First-principles data

crystal & space group & system & functional & remark & average electron effective mass [m_e] \\
\hline
ordered CdSe$_{0.5}$Te$_{0.5}$ & P$\bar{4}$m2, tetragonal & +3% uniaxial strain along [100], other dimensions held & DFT-LDA & doubtful: the gap is so narrow that the bands may be inverted & 0.03 \\
AgCuBrI & P3m1 & - & DFT (PBEsol) & - & 0.15 \\